Simulation summary

Task: estimate the hybrid DFT (HSE06) result for Cl on Si's site in diamond cubic Si [Fd-3m] (charge 0, spin 1/2, about C1 symmetry, nucleus: Si with 4 Si at 2.35 to 2.36 Å, 3.63 Å from the atom with the most spin) (remark: may be spin-contaminated; the isotropic part lacks core polarization).
Answer: smallest-magnitude principal value of the ²⁹Si hyperfine tensor -38.4 MHz, ²⁹Si A-tensor principal component of second-largest magnitude -40.4 MHz and ²⁹Si HF tensor principal value Aii (largest in magnitude) -49.7 MHz

Task: estimate the r2SCAN ΔSCF result for a Ga atom (with a share of the trapped electrons; neighbours O at 1.91, 1.91 and 1.92 Å; nearest metal Zn at 2.48 Å; 1.78 Å from the defect) at an O vacancy holding one H (charge -1; as H on metal; the missing O was bonded to 2 Ga and 2 Zn; nearest metals Zn at 1.6 Å, Ga at 1.8 Å, Ga at 2.1 Å, Zn at 2.2 Å and Ga at 3.2 Å) in amorphous GaZnO_x (Ga/Zn = 5/1) (remark: not checked against measurements; a learned potential made the glass; metals trap two of the electrons; without the cell's charged background, about 0.2 eV higher per unit of positive charge).
Answer: EB(Ga 2p) − ⟨EB(Ga 2p, defect-free film)⟩ -0.95 eV

Task: estimate the DFT (r2SCAN) result for the oxygen-vacancy–nitrogen complex near the interface of o-Hf0.5Zr0.5O2(100) grown on a-Al2O3 (at a depth of 0.0 Å in amorphous Al2O3 from interface 1) (remark: one site in one model; a metastable level in HSE06; the glass itself may hold the carrier; includes a wider rearrangement of the stack; the same calculation in HSE06 missed its lab check).
Answer: position of the +4/+3 level above the valence-band top of orthorhombic Hf0.5Zr0.5O2 0.74 eV

Q: What does HSE06-D3(BJ)//r2SCAN+rVV10 give for the reaction O-H* + Si2Cl6 → O-Si(SiCl3)Cl2* + HCl (first ligand exchange; SiCl3 = trichlorosilyl) on hydroxylated monoclinic HfO2 (-111) with terminal OH, bridging OH and H2O densities of 2.3, 2.3 and 2.3 nm⁻² respectively (1.31 nm² surface cell) (remark: r2SCAN+rVV10 missed its lab check on barriers; other bonds change too; the saddle covers only part of the step)?
A: The activation barrier from an intermediate is 0.38 eV, the energy of the activated complex with the isolated reactants taken as zero is -0.62 eV, the reverse barrier, transition-state energy minus that of an intermediate is 1.15 eV and the effective barrier with desorption included (largest climb from any state to a later one along the reaction path) is 0.85 eV.